Compound, Space group, System, Method, Result
α-Al2O3, R-3c, "Ge on Al's site, charge +1, atom: Al with 6 O at 1.83 to 2.01 Å, 2.7 Å from the defect", r²SCAN, QTAIM atomic charge of Al in the ground state 2.52 e; shift in the QTAIM atomic charge of Al from its value in the defect-free crystal 0.00 e
wurtzite AlN, -, "O interstitial (Oᵢ), defect charge of -2", r²SCAN, Al Bader charge averaged over 3 atoms located 1.8 Å from the center of the defect 2.42 e; N Bader charge averaged over 3 atoms located 2.3 Å from the center of the defect -2.37 e; N Bader charge averaged over 3 atoms located 2.4 Å from the center of the defect -2.38 e; Al Bader charge averaged over 2 atoms located 2.4 Å from the center of the defect 2.40 e; atoms-in-molecules (AIM) charge of one aluminum atom 2.5 Å from the defect's center 2.40 e; Al Bader charge averaged over 3 atoms located 3.7 Å from the center of the defect 2.40 e